Computed values

Formula & Symmetry & System & Functional & Remark & Result \\
\hline
Si0.5Ge0.5(100)-(2×1), with one F on each dimer atom & - & etch step (*Si)2GeF2 + F(g) → (*Si)GeF3 + *Si• (F• breaking the Ge-Si back bond, from the Ge side; once the site has reacted with 1 F2), at a site where one Ge atom starts bonded to F at 1.72, F at 1.77, Si at 2.39, Si at 2.40 Å, 1.22 nm² cell & RPBE//r²SCAN+rVV10 & r2SCAN+rVV10 missed its lab check on barriers; a barrierless path may exist; a lower path may exist; one random arrangement of the alloy; semilocal DFT tends to lower or remove radicals' barriers; the etchant has already bound at the start; the path was followed in a higher electronic state; the saddle covers only part of the step; the saddle may be that of another motion & reverse barrier 0.50 eV \\
amorphous In-Zn-O with In:Zn = 1:1 & - & O atom (neighbours In at 2.02 Å (which has 5 O), In at 2.06 Å (6 O), In at 2.16 Å (5 O)), melt-quench model no. 1, without defects, 1 eV smearing, energy calibration from the experimental ZnO peak position & r²SCAN with a full core hole & not checked against measurements; a learned potential made the glass & peak cross-section of the O K-edge absorption (1st of 3 peaks) 1.01 Mb; peak cross-section of the O K-edge absorption (2nd of 3 peaks) 0.75 Mb; peak cross-section of the O K-edge absorption (3rd of 3 peaks) 0.33 Mb \\
first transition state in the aqueous oxidation of the Si-Si bond of SiF-Si across the dimer of a nine-atom cage cut from Si(100) and capped with H (a cluster model of silicon) by peracetic acid & - & 3 further explicit waters, etchant at 1 mol/L, multistep oxidation; at this point: Si-O forms and H transfer & ωB97M-V/SMD//B3LYP-D4 & - & Si-Si Wiberg bond order (bond to the leaving group) 0.90; intrinsic atomic orbital charge on the central Si 0.69 e; intrinsic atomic orbital charge on the leaving Si -0.01 e; Si-O Wiberg bond order (forming bond) 0.27 \\
one F atom replacing one O atom in amorphous In-Ga oxide (In:Ga atomic ratio 1:5) & - & at an O site with original Ga–O bond lengths of 1.85, 1.85 and 1.89 Å, E$_F$ at the CBM, referenced to ½F$_2$ and ½O$_2$ & HSE06 (relaxed in HSE06) & a learned potential made the glass; not checked against measurements; one site in one model; the ion has left its site, so it's more like an interstitial near a neutral vacancy & formation energy (charge -1) 0.75 eV \\
H-transfer step from adsorbed CCHCHCO to the Mo(110) surface, CCHCHCO* → CCCHCO* + H* & - & - & r²SCAN+rVV10//rev-vdW-DF2 & not checked against measurements & reaction energy (each species adsorbed separately) 0.01 eV \\
2H-MoS2 & P63/mmc & Ti on Mo's site, 2H polytype, at the measured lattice, charge -2, atom: S with 1 Ti at 2.40 Å and 2 Mo at 2.41 Å, 2.4 Å from the defect & HSE06 ΔSCF on r²SCAN geometries & such values missed their lab check, which had only other elements & core-level S 2p binding-energy shift (relative to the perfect crystal) -1.37 eV \\
substitutional defect Nb_Zr in an unsupported 1T-ZrSe$_2$ sheet one monolayer thick & - & - & rev-vdW-DF2 & a lower bound, as the guest's own compounds aren't counted; not checked against measurements & formation energy when neutral (Zr-rich, with Nb from bcc Nb) 2.10 eV; formation energy when neutral (Se-rich, with Nb from bcc Nb) -1.80 eV \\
amorphous InGaZnO_x (In/Ga/Zn molar ratio 2/1/2) & - & O atom (neighbours Zn at 1.95 Å (which has 4 O), Zn at 1.96 Å (4 O), In at 2.16 Å (6 O), In at 2.51 Å (5 O)), melt-quench model no. 3, without defects, 1 eV smearing, energy calibration from the experimental ZnO peak position & r²SCAN with half a core hole & not checked against measurements; a learned potential made the glass & peak cross-section of the O K-edge absorption (1st of 4 peaks) 1.02 Mb; peak cross-section of the O K-edge absorption (2nd of 4 peaks) 0.89 Mb; peak cross-section of the O K-edge absorption (3rd of 4 peaks) 0.78 Mb; peak cross-section of the O K-edge absorption (4th of 4 peaks) 0.48 Mb \\